First-principles data

RPBE//rev-vdW-DF2 gives the dissociation of Ni(CH$_3$N(CH$_2$)CH$_2$CH$_2$N(CH$_3$)CH$_3$)* into Ni* and CH$_3$N(CH$_2$)CH$_2$CH$_2$N(CH$_3$)CH$_3$* on Al-terminated NiAl(100) (remark: the barrier may be far too high, as the top wasn't joined to the reactant; no saddle, as the path falls straight to the products) a peak energy of the proposed reaction pathway with respect to the adsorbed reactant of 0.65 eV.